First-principles data

[r2SCAN+rVV10] C16H26Cu2N4O12 (P-1): electron density of states mass = 21 m_e, effective density of conduction states at 300 K = 2.3e+21 per cm³, distance to the next conduction band of its spin = 0.45 eV, hole density of states mass = 18 m_e, effective density of valence states at 300 K = 2e+21 per cm³, distance to the next valence band of its spin = 0.58 eV